Calculated properties

rev-vdW-DF2 gives the reaction Al(CH3)2Cl* → Al(CH3)Cl* + CH3* on Al/Ni-terminated NiAl(110) precovered with 2.4 dmap per nm² (1.64 nm² cell, dmap: 1-dimethylamino-2-propoxide) (remark: this method missed its lab check on clean surfaces' barriers; the layer has a lower arrangement that the search missed; the barrier may be too high, as the path starts above the reactants' lowest state; the layer rearranges into a higher form than its reference, and a lower one may exist) an intrinsic activation energy of the surface step, from the adsorbed reactant of 0.33 eV. rev-vdW-DF2 predicts that H$_2$* → 2 H* on ethylbenzene-precovered Mo(321) (1.8 PhEt nm⁻²) (1.67 nm² cell, PhEt: ethylbenzene) (remark: this method missed its lab check on clean surfaces' barriers; it may split as it lands) has an intrinsic activation energy of the surface step, from the adsorbed reactant of 0.00 eV. r2SCAN+rVV10//rev-vdW-DF2 gives the reaction Hf(CH3O)(MeCp)2(CH3)(NH)* → Hf(CH3O)(MeCp)2(CH3)* + NH* on Hf/N-terminated HfN(100) (remark: the same calculation in rev-vdW-DF2 missed its lab check) an intrinsic activation energy of the surface step, from the adsorbed reactant of 1.71 eV. optB88-vdW//rev-vdW-DF2 gives the reaction Ru(chd)(CO)3* → Ru(CO)3* + chd* on Ru(10-15) (chd: 1,3-cyclohexadiene) (remark: the same calculation in rev-vdW-DF2 missed its lab check; the barrier may be far too high, as the path may not begin at the reactant's lowest pose; it probably has a faster way to split; DFT didn't follow the whole path) an intrinsic activation energy of the surface step, from the adsorbed reactant of 1.21 eV. optB88-vdW//rev-vdW-DF2 predicts that the reaction cyclo[CH2CH2CHCHCH]* → CpH* + H* on Al/Cu-terminated θ-CuAl2(101) (remark: the same calculation in rev-vdW-DF2 missed its lab check) has an intrinsic activation energy of the surface step, from the adsorbed reactant of 0.88 eV. RPBE//rev-vdW-DF2 gives CH$_3$CH(CH$_3$)O elimination from surface-bound Ti(CH$_3$CH(CH$_3$)O)3, giving adsorbed Ti(CH$_3$CH(CH$_3$)O)2 and adsorbed CH$_3$CH(CH$_3$)O, on Si/Ti-terminated Ti$_5$Si$_3$(0001) (remark: the program warned about an electronic state) an intrinsic activation energy of the surface step, from the adsorbed reactant of 0.53 eV. RPBE//rev-vdW-DF2 gives the reaction Ni(CH2CHCH2)(Cp)* → Ni(CH2CCH2)(Cp)* + H* on Si-terminated NiSi2(111) precovered with 5.2 CH3 per nm² (surface cell area 1.15 nm²) (remark: DFT didn't follow the whole path; the reactant is unbound in this method, so this means little) an intrinsic activation energy of the surface step, from the adsorbed reactant of 1.98 eV. r2SCAN+rVV10//rev-vdW-DF2 gives the reaction Ru(EtCp)* → Ru* + (EtCp)* on Al/Ru-terminated RuAl(110) (remark: the same calculation in rev-vdW-DF2 missed its lab check; DFT didn't follow the whole path; the slab's lower magnetic state isn't used) an intrinsic activation energy of the surface step, from the adsorbed reactant of 2.20 eV. r2SCAN+rVV10//rev-vdW-DF2 gives the reaction Ir(MeCp)(cod)* → Ir(cyclo[CCH2CH2CHCHCH2CH2CH])(MeCp)* + H* on Ir(111) precovered with 3.7 NH per nm² (1.61 nm² cell, cod: 1,5-cyclooctadiene) (remark: the same calculation in rev-vdW-DF2 missed its lab check on clean surfaces' barriers; the layer has a lower arrangement that the search missed; the search may have missed a lower arrangement of the layer) an intrinsic activation energy of the surface step, from the adsorbed reactant of 0.94 eV. rev-vdW-DF2 gives the reaction Rh(cod)(Cp)* → Rh(cyclo[CH2CH2CHCHCH2CHCHCH])(Cp)* + H* on Rh(211) precovered with 7.9 O per nm² (1.78 nm² cell, cod: 1,5-cyclooctadiene) (remark: this method missed its lab check on clean surfaces' barriers; the surface itself rearranges; the layer rearranges into a higher form than its reference, and a lower one may exist; an adsorbate's ring lies on the surface, and has nearly left its metal; the barrier may be too high, as the path starts above the reactants' lowest state) an intrinsic activation energy of the surface step, from the adsorbed reactant of 0.92 eV. rev-vdW-DF2 predicts that ScI$_3$(ad) → ScI$_2$(ad) + I(ad) on Al/Sc-terminated Al$_3$Sc(111) precovered with C$_2$H$_5$ at 5.2 × 10¹⁴ cm⁻² (surface cell area 1.16 nm²) (remark: this method missed its lab check on clean surfaces' barriers; the layer rearranges into a higher form than its reference, and a lower one may exist; getting through the layer probably has a higher barrier; only an estimate, as no saddle converged) has an intrinsic activation energy of the surface step, from the adsorbed reactant of 1.11 eV and a transition-state energy relative to the gas-phase reactant of -0.29 eV. optB88-vdW//rev-vdW-DF2 predicts that the reaction CH3CCH* → CH2CCH* + H* on Al/Cu-terminated η2-CuAl(001) (axes b < c < a) (remark: the same calculation in rev-vdW-DF2 missed its lab check; the barrier may be too low, as DFT didn't follow the whole path) has an intrinsic activation energy of the surface step, from the adsorbed reactant of 1.17 eV and a transition-state energy relative to the gas-phase reactant of -0.89 eV. RPBE//rev-vdW-DF2 gives MoBr$_4$* dissociation to MoBr$_3$* + Br* over Si-precovered, Si-terminated Mo$_3$Si(110) (8.9 adatoms/nm²) (surface cell area 1.35 nm²) (remark: an adsorbed state may be short-lived; the saddle has no imaginary mode on a rigid slab) an intrinsic activation energy of the surface step, from the adsorbed reactant of 0.00 eV. RPBE//rev-vdW-DF2 predicts that the reaction Co(tmeda)Cl2* → Co(CH3N(CH2)CH2CH2N(CH3)CH3)Cl2* + H* on Si-terminated CoSi2(111) precovered with 5.4 CH3 per nm² (1.49 nm² cell, tmeda: tetramethylethylenediamine) (remark: the surface itself rearranges) has an intrinsic activation energy of the surface step, from the adsorbed reactant of 1.61 eV and a ΔE$_{TS}$ relative to the clean surface (gas-phase reference for both) of 0.82 eV. rev-vdW-DF2 gives the reaction cyclo[CCHCH2CH2CHCHCH2CH]* → cyclo[CCH2CH2CHCCHCH2CH]* + H* on Pt(111) (remark: this method missed its lab check) an intrinsic activation energy of the surface step, from the adsorbed reactant of 0.48 eV. optB88-vdW//rev-vdW-DF2 gives the reaction Ni(cyclo[CCHCHCHCH])(Cp)* → Ni(Cp)* + cyclo[CCHCHCHCH]* on Al-terminated Ni2Al3(10-11) (remark: the same calculation in rev-vdW-DF2 missed its lab check; the barrier may be too low, as DFT didn't follow the whole path) an intrinsic activation energy of the surface step, from the adsorbed reactant of 0.26 eV.